Simulation summary

At the r²SCAN level, the tetragonal Pd8Al21 (100) surface (I41/a) (half a layer of Al termination above Al and Al) shows a work function of 4.24 eV.
According to r²SCAN, the tetragonal Al8Ge (100) surface (I4/mmm) (half a layer of Al2Ge termination above 3 Al) has a work function of 4.17 eV.
According to r²SCAN, the orthorhombic YCo2Al10 (110) surface (Cmcm) (3 Al termination above 2 Al) has a work function of 4.06 eV.
At the r²SCAN level, the hexagonal SrPd2Cu3 (10-10) surface (P6/mmm) (Pd termination above 2 Cu) shows a work function of 4.87 eV.
According to r²SCAN, the (110) surface of HoIn3 (Pm-3m) (ending in 2 In over HoIn) has a work function of 4.05 eV.
At the r²SCAN level, the α-molybdenum diboride (0001) surface (2 B termination above Mo) shows a work function of 6.18 eV.
According to r²SCAN, the tetragonal MgRh3Al2 (100) surface (P4/mmm) (half a layer of MgAl2 termination above 3 Rh) has a work function of 3.67 eV.
According to r²SCAN, the (10-11) surface of VCo2Ni (R-3m) (ending in half a plane of Ni over 2 Co) has a work function of 4.70 eV.
At the r²SCAN level, the Heusler Co2MnGe (111) surface (Co termination above Ge) shows a work function of 3.74 eV.
According to r²SCAN, the hexagonal RuNb3S6 (10-10) surface (P6322) (RuNb2S4 termination above RuNb2S4) has a work function of 4.44 eV.
According to r²SCAN, the (110) surface of Th6Mg23 (Fm-3m) (ending in 2 Mg over 2 Th) has a work function of 3.52 eV.
According to r2SCAN+rVV10, the monoclinic InTe5 (100) surface (Cm) (Te termination above Te) has a work function of 4.98 eV.
According to r²SCAN, the (100) surface of Mg3ZnIn2 (P4/mmm) (ending in Zn (out of ZnIn2) over 2 Mg (out of 3 Mg) and ZnIn2) has a work function of 4.01 eV.
According to r²SCAN, the tetragonal Co2RhPt (111) surface (P4/mmm) (Co2RhPt termination above Co2RhPt) has a work function of 4.98 eV.
At the r²SCAN level, the (001) surface of Sr2Ir4InSb3 (P-4m2) (ending in Sr over Ir) shows a work function of 2.13 eV.
According to r²SCAN, the orthorhombic Nd2Ni2Al (101) surface (Immm) (half a layer of Ni termination above Nd) has a work function of 3.42 eV.